Calculated properties

| Compound | Symmetry | System | Functional | Result |
|---|---|---|---|---|
| Hg5SeTe4 | Cm | +1% biaxial strain in the (001) plane | DFT-PBEsol | energy relative to the unstrained cell 1.006 meV/atom; mean in-plane stress, positive in tension 0.487 GPa |
| monoclinic Hg$_3$K$_2$Ge$_2$S$_8$ | C2 | uniaxially strained by -1.5% along [100] | CHGNet 0.3.0 (machine-learned potential) | energy relative to the unstrained cell 0.189 meV/atom; uniaxial stress, positive in tension -0.126 GPa |
| NbTi3O8 | C2/m | +2.4% biaxial strain in the (100) plane | GFN1-xTB (tight binding) | energy relative to the unstrained cell 8.018 meV/atom; mean in-plane stress, positive in tension 5.460 GPa |
| Ga3TeS2 | - | sheet, +3% uniaxial strain in its plane, at right angles to a shortest lattice vector, other dimensions held | DFT-PBE | energy relative to the unstrained cell 5.477 meV/atom; uniaxial stress, positive in tension 1.923 N/m |
| tetragonal InScN$_2$ | P4/mmm | uniaxially strained by +0.5% along [001] | DFT-PBEsol | energy relative to the unstrained cell 0.231 meV/atom; uniaxial stress, positive in tension 1.196 GPa |
| monoclinic HfO$_2$ | P2$_1$/c | uniaxially strained by +1.5% along [100] | SevenNet-l3i5 (machine-learned potential) | energy relative to the unstrained cell 1.853 meV/atom; uniaxial stress, positive in tension 3.447 GPa |
| Y2NiAlO6 | R-3 | -2% biaxial strain in the (0001) plane | SevenNet-0 (machine-learned potential) | energy relative to the unstrained cell 7.182 meV/atom; mean in-plane stress, positive in tension -5.368 GPa |
| tetragonal ZrHf$_3$O$_8$ | P-42m | uniaxially strained by -1% along [001] | PET-MAD-S 1.6 (machine-learned potential) | energy relative to the unstrained cell 1.029 meV/atom; uniaxial stress, positive in tension -3.086 GPa |